First-principles data

Crystal, System, Functional, Remark, Initial-state O 1s core-level shift (CLS) from the mean O binding energy in the defect-free film [eV], "O 1s BE shift (initial state only, same atom, defective minus pristine) [eV]"
amorphous In-Zn-O with In:Zn = 5:1, "O atom (bonded to 3 In and 1 Zn; 3.88 Å from the defect) at an O vacancy holding two H (charge 0; as two H on metals; the missing O was bonded to 2 In and 1 Zn; nearest metals Zn at 1.9 Å, In at 2.2 Å, In at 2.4 Å, Zn at 3.2 Å and In at 3.4 Å)", r2SCAN meta-GGA, not checked against measurements; a learned potential made the glass; the structure isn't a minimum in HSE06; with the core hole its sign may differ, -0.02, -0.03
amorphous In-Ga-Zn-O (In:Ga:Zn = 3:1:1), "O atom (bonded to 2 In and 1 Zn; 3.52 Å from the defect) at an O vacancy holding one H (charge -1; as H on metal; the missing O was bonded to 2 In and 2 Zn; nearest metals Zn at 1.8 Å, Zn at 1.9 Å, In at 2.1 Å, In at 2.6 Å and Zn at 3.7 Å)", r2SCAN meta-GGA, "not checked against measurements; a learned potential made the glass; it may ionize in a larger cell; metals trap two of the electrons, and in HSE06 such forms are almost never as stable as charge +1; without the cell's charged background, about 0.2 eV higher per unit of positive charge; with the core hole its sign may differ", -0.26, -0.14
non-crystalline In₂O₃, "O atom (bonded to 4 In; 3.98 Å from the defect) at an O vacancy holding one H (charge +1; as H on metal; the missing O was bonded to 4 In; nearest metals In at 2.3 Å, In at 2.4 Å, In at 2.5 Å, In at 2.5 Å and In at 3.0 Å)", r2SCAN meta-GGA, "not checked against measurements; a learned potential made the glass; without the cell's charged background, about 0.2 eV higher per unit of positive charge; with the core hole its sign may differ", 0.72, 0.16
amorphous In-Zn-O with In:Zn = 2:1, "O atom (bonded to 3 In; 3.55 Å from the defect) at an O vacancy holding one H (charge -1; as H on metal; the missing O was bonded to 3 In; nearest metals In at 1.7 Å, In at 1.9 Å, In at 2.2 Å, In at 3.3 Å and In at 3.7 Å)", r2SCAN meta-GGA, "not checked against measurements; a learned potential made the glass; it may ionize in a larger cell; metals trap two of the electrons, and in HSE06 such forms are almost never as stable as charge +1; without the cell's charged background, about 0.2 eV higher per unit of positive charge; with the core hole its sign may differ", -0.60, -0.18
amorphous In-Ga-Zn-O (In:Ga:Zn = 1:2:1), "O atom (bonded to 3 Ga; 3.26 Å from the defect) at an O vacancy holding two H (charge +2; as one H on metal and a hydroxyl; the missing O was bonded to 2 Ga and 1 Zn; nearest metals Ga at 1.7 Å, Zn at 2.1 Å, Ga at 2.9 Å, Ga at 3.1 Å and Zn at 3.3 Å)", r2SCAN meta-GGA, "not checked against measurements; a learned potential made the glass; includes a lasting rearrangement of the glass; without the cell's charged background, about 0.2 eV higher per unit of positive charge; with the core hole its sign may differ", 0.49, 0.25
amorphous In-Zn-O with In:Zn = 1:2, "O atom (bonded to 1 In and 3 Zn; 3.49 Å from the defect) at interstitial H (charge +1; as a hydroxyl; nearest metals Zn at 2.3 Å, Zn at 2.5 Å, Zn at 2.5 Å, In at 2.6 Å and Zn at 2.7 Å)", r2SCAN meta-GGA, "not checked against measurements; a learned potential made the glass; without the cell's charged background, about 0.2 eV higher per unit of positive charge; with the core hole its sign may differ", -0.05, -0.06
amorphous In-Ga-Zn-O (In:Ga:Zn = 10:1:1), "O atom (neighbours Ga at 1.89 Å (which has 3 O), In at 2.14 Å (5 O), In at 2.29 Å (5 O), In at 2.29 Å (6 O); 2.27 Å from the defect) at an O vacancy (charge 0; the missing O was bonded to 2 In and 1 Ga; nearest metals Ga at 1.5 Å, In at 1.6 Å, In at 2.3 Å, In at 3.2 Å and In at 3.5 Å)", r2SCAN meta-GGA, not checked against measurements; a learned potential made the glass; with the core hole its sign may differ, 0.78, 0.49
amorphous In-Ga-Zn-O (In:Ga:Zn = 5:1:6), "O atom (bonded to 2 In and 2 Zn; 2.93 Å from the defect) at an O vacancy (charge 0; the missing O was bonded to 4 Zn; nearest metals Zn at 1.5 Å, Zn at 1.6 Å, Zn at 1.7 Å, Zn at 2.9 Å and Zn at 3.2 Å)", r2SCAN meta-GGA, not checked against measurements; a learned potential made the glass; with the core hole its sign may differ, 0.12, 0.20
amorphous Ga-Zn-O with Ga:Zn = 1:2, "O atom (bonded to 4 Zn; 4.00 Å from the defect) at interstitial H (charge -1; as a hydroxyl; nearest metals Zn at 2.2 Å, Zn at 2.4 Å, Zn at 2.4 Å, Zn at 2.4 Å and Zn at 2.7 Å)", r2SCAN meta-GGA, "not checked against measurements; a learned potential made the glass; metals trap two of the electrons, and in HSE06 such forms are almost never as stable as charge +1; includes a lasting rearrangement of the glass; without the cell's charged background, about 0.2 eV higher per unit of positive charge; with the core hole its sign may differ", -0.29, -0.08
amorphous In-Ga-O with In:Ga = 1:1, "O atom (bonded to 3 Ga; 2.91 Å from the defect) at an O vacancy holding two H (charge +2; as one H on metal and a hydroxyl; the missing O was bonded to 3 Ga; nearest metals Ga at 1.9 Å, Ga at 2.0 Å, Ga at 2.4 Å, In at 3.3 Å and Ga at 3.3 Å)", r2SCAN meta-GGA, "not checked against measurements; a learned potential made the glass; without the cell's charged background, about 0.2 eV higher per unit of positive charge; with the core hole its sign may differ", 0.48, -0.01
amorphous In-Ga-Zn-O (In:Ga:Zn = 3:2:1), "O atom (bonded to 3 In and 1 Ga; 3.39 Å from the defect) at an O vacancy holding one H (charge -1; as H on metal; the missing O was bonded to 2 In and 2 Ga; nearest metals Ga at 1.6 Å, In at 2.1 Å, Ga at 2.2 Å, In at 2.8 Å and Zn at 3.4 Å)", r2SCAN meta-GGA, "not checked against measurements; a learned potential made the glass; it may ionize in a larger cell; metals trap two of the electrons, and in HSE06 such forms are almost never as stable as charge +1; without the cell's charged background, about 0.2 eV higher per unit of positive charge; with the core hole its sign may differ", 0.30, 0.07
amorphous In-Ga-Zn-O (In:Ga:Zn = 3:1:2), "O atom (bonded to 2 In and 2 Zn; 2.93 Å from the defect) at an O vacancy (charge 0; the missing O was bonded to 3 In; nearest metals In at 1.9 Å, In at 1.9 Å, In at 2.3 Å, Zn at 3.5 Å and Zn at 3.5 Å)", r2SCAN meta-GGA, not checked against measurements; a learned potential made the glass; with the core hole its sign may differ, -0.19, 0.01